shorted metal-ferroelectric-metal structure of Pca2_1 Hf<sub>0.5</sub>Zr<sub>0.5</sub>O<sub>2</sub>(111) with Ru(0001) as top and bottom electrodes, 6 cation layers, ordered alloy, hcp Ru strained to match the film, abrupt interfaces, single domain, P referenced to cubic fluorite, 1/2 extra N per outermost cation at the top interface, P pointing away from that interface | r2SCAN+rVV10 (remark: the same calculation in HSE06 missed its lab check) | electron SBH at the interface on the tail side of the polarization vector: 2.12 eV | n-type Schottky barrier with polarisation pointing towards the interface: 2.03 eV | depth of the valence-band maximum below the electrode Fermi level (P away from the interface): 2.46 eV | hole Schottky barrier height with polarization pointing toward the interface: 2.55 eV
hexagonal GaN, defect pair of B replacing Ga and B replacing Ga, charge +1, spin 1/2, about C1 symmetry, nucleus: Ga with 4 N at 1.93 to 1.99 Å, 4.36 Å from the atom with the most spin | r2SCAN on HSE06 geometries (remark: the isotropic part lacks core polarization; in a test radical the isotropic part was over 25% off the all-electron value) | Fermi contact term for ⁶⁹Ga: 40.3 MHz | anisotropic part (A∥ − a<sub>iso</sub>)/2 of the ⁶⁹Ga hyperfine interaction: 8.28 MHz
Ru (space group P63/mmc), N trapped at a vacancy | RPBE on rescaled r2SCAN geometries (remark: not checked against measurements) | log₁₀ c<sub>v</sub> for 50% N trapping at 100 °C (c<sub>v</sub> in vacancies per host atom): -16.3 | log₁₀ c<sub>v</sub> for 50% N trapping at 400 °C (c<sub>v</sub> in vacancies per host atom): -9.2 | log₁₀ c<sub>v</sub> for 50% N trapping at 800 °C (c<sub>v</sub> in vacancies per host atom): -5.9
cubic Al (space group Fm-3m, #225), four-layer hexagonal inclusion on (111), both boundaries taken together | PBEsol on r2SCAN geometries (remark: not checked against measurements) | fault energy per unit area: 284 mJ/m²
a 4-layer stack of MoS2 in AbA CaC AbA BaB stacking, sites lettered from the bottom, anions in capitals | HSE06-D3(BJ) on r2SCAN+rVV10 geometries (remark: not checked against measurements) | ΔV (top vacuum − bottom vacuum): -1.0 mV | out-of-plane dipole moment per unit area P_2D (positive upward): -0.009 pC/m
α-quartz SiO<sub>2</sub>(0001) surface with 9.7 geminal OH groups per nm², etch step (*O)Si(OH)3 + H2O(g) → *OH + Si(OH)4(g) (H2O breaking the last Si-O back bond; once the site has reacted with 1 H2O), 1.44 nm² surface cell | r2SCAN+rVV10 (remark: this method missed its lab check on barriers; a higher saddle may lie on the way) | reaction barrier measured from the adsorbed initial state: 1.43 eV | relative TS energy (separated reactants = 0): 0.75 eV | energy barrier for the back reaction from the adsorbed product complex: 1.10 eV
SrZrO<sub>3</sub> in its perovskite form, pseudomorphic (001) layer, in-plane strain ε<sub>xx</sub> = ε<sub>yy</sub> = -3%, P21/m, pseudocubic axes b ≥ a, one domain, constant-strain conditions at 0 K | LDA (remark: not checked against measurements) | effective out-of-plane k value over ±1 MV/cm: 48.2 | out-of-plane polarization change ΔP<sub>⊥</sub> under an applied field of 1 MV/cm: 4.18 μC/cm2 | volumetric energy storage density (ESD) at 1 MV/cm applied across the film thickness: 2.05 J/cm³
amorphous Al2O3 with 7.2 OH per nm², bis(ethylbenzene)molybdenum adsorbed on a full inhibitor layer of bis(dimethylamino)dimethylsilane (bound by SiMe2(NMe2)2 + H* → SiC4H12N* + C2H7N; 1.8 per nm²), less one molecule per cell,, 1.11 nm² cell | optB88-vdW//r2SCAN+rVV10 (remark: not checked against measurements; crowded by its periodic images; one patch of a glass that a learned potential made; the slab has a lower form) | non-dissociative adsorption energy (negative if bound): -1.62 eV
organosilicate glass (SiCOH) with two methyl groups to three Si (modelled as Si27C18O45H54), reaction Si-O + H2 → Si-H + H-O of one molecule with one Si-O bond, at one 1.63 Å bond picked for a low transition state, with the attacked Si bonded to 3 O and 1 C, and the leaving O to 2 Si at an angle of 134° to the bond | r2SCAN on r2SCAN+rVV10 geometries (remark: the same calculation in r2SCAN+rVV10 missed its lab check on reaction energies; the glass is a bond-switching model) | net reaction energy E<sub>rxn</sub> (reference: molecule in vacuum and empty glass matrix, negative values favorable): 1.30 eV
Si-H cleavage by OH⁻(aq) in Si(SiH<sub>3</sub>)<sub>2</sub>(OH)-H (cluster model for Si), explicit solvation by 3 further H2O, 1 mol dm⁻³ etchant, by an associative mechanism | ωB97M-V/SMD//B3LYP-D4 (remark: this method missed its lab check) | ΔE<sub>elec</sub> of the reactant complex vs. separated reactants: -76.5 kJ/mol | electronic energy of the first transition state (Si-O bond formation) relative to the separated reactants: -38.3 kJ/mol | electronic energy change on forming the intermediate adduct from the isolated reactants: -62.5 kJ/mol | electronic energy of the second transition state relative to the separated reactants (Si-H breaks and 2 H transfers): -20.6 kJ/mol | E<sub>elec</sub>(PC) rel. to isolated reactants: -125.0 kJ/mol
cubic Li-Rh-Ga compound Li<sub>2</sub>RhGa (space group F-43m, #216) | RPBE + Boltzmann transport with electron-phonon scattering (remark: the same calculation in r2SCAN missed its lab check on Hall coefficients for a constant mean free path) | ordinary R<sub>H</sub> at 295 K (low-field limit, negative if electron-like): 0.515 ×10⁻¹⁰ m³/C | phonon-limited Hall mobility μ<sub>H</sub> at 295 K: 5.9 cm²/Vs
coincidence interface of Ru(0001) with N-terminated TiN(111), 16:13 lattice match, 13.9° rotation, strains of 0.3% and 0.3% in TiN | GGA-PBEsol (remark: the same calculation in r2SCAN missed its lab check; an idealized interface) | interfacial work of adhesion: 3.21 J m-2
gaseous Si(OH)(OEt), name: ethoxo(hydroxo)silicon | ωB97M-V without VV10//ωB97X-D3(BJ) (remark: not checked against measurements) | electronic contribution to the mean static polarizability: 9.47 Å3
polar orthorhombic (Pca21) HfO<sub>2</sub> with Te on 6.25% of the cation sites, fully relaxed, one Hf<sub>30</sub>Te<sub>2</sub>O<sub>64</sub> SQS, uniform switching through the tetragonal P4_2/nmc structure | r2SCAN+rVV10 (remark: the tetragonal structure is distorted) | mean displacement of the anion sublattice relative to the cation sublattice: 0.555 Å | effective charge per anion over the polarisation reversal path: -1.87 e
second transition state in the aqueous cleavage of the Si-O bond of SiF3-OSiH3 (a cluster model of SiO2) by acid hydrolysis with H3O⁺, 3 further explicit waters, etchant at 1 mol/L, associative path; at this point: H transfer | ωB97M-V/SMD//B3LYP-D4 | Wiberg bond order (WBO) of the silicon–oxygen bond to the leaving group: 0.70 | IAO charge on the central Si atom: 2.03 e | IAO partial charge of the leaving oxygen atom: -1.03 e
gaseous CoClBr⁺, quintet, cation of: bromochlorocobalt | ωB97X-D3(BJ) | d(Co–Cl): 2.035 Å | d(Co–Br): 2.207 Å | bromine–cobalt–chlorine angle: 180 deg